With PBEsol on HSE06 bands + SOC, we obtain for SnSi2 (I4_1/amd, No. 141) an electron mobility perpendicular to the c axis at room temperature of 2003 cm²/(V s), an electron mobility perpendicular to the strained plane at room temperature of 2003 cm²/(V s), a p-type carrier mobility at room temperature (orientational average) of 4020 cm²/(V s), a mobility of holes parallel to the basal plane at room temperature of 4038 cm²/(V s), a mean μp within the strained plane at room temperature of 4011 cm²/(V s) and a hole mobility μh normal to the plane of strain at room temperature of 4038 cm²/(V s).